DFT results

With r2SCAN on r2SCAN+rVV10 geometries, we obtain for the reaction Ge-Ge + NH3 → Ge-NH2 + H-Ge of one molecule with one Ge-Ge bond in GeSe in the amorphous state (cleaving one typical 2.64 Å bond, attacked Ge center with 2 Se and 1 Ge ligands, leaving Ge with 2 Se and 2 Ge, angles to the bond at the leaving atom 109°, 111° and 131°) (remark: barely checked against measurements; a learned potential made the glass; other bonds change too; probably about 0.2 eV too low, to judge by coupled cluster on molecules; includes a lasting rearrangement of the glass) a saddle-point energy (isolated molecule + pristine glass taken as zero) of 2.54 eV.
Calculations on the reaction Si-CH3 + H2S → Si-SH + CH4 of one molecule with one Si-CH3 bond in Si₂₇C₁₈O₄₅H₅₄ model of porous organosilicate glass (SiCOH) with two methyls for every three silicon atoms (at one 1.84 Å Si–C linkage selected for a low-energy final state, target Si bonded to 3 O and 1 C, leaving C to 3 H and 1 Si, with Si–C–X angles of 109°, 111° and 113°) with rev-vdW-DF2 on r2SCAN+rVV10 geometries (remark: barely checked against measurements; the glass is a bond-switching model; probably about 0.2 eV too low, to judge by coupled cluster on molecules) yield a saddle-point energy (isolated molecule + pristine glass taken as zero) of 2.53 eV and an activation energy Ea from the lowest-energy pre-reaction state at the bond of 2.84 eV.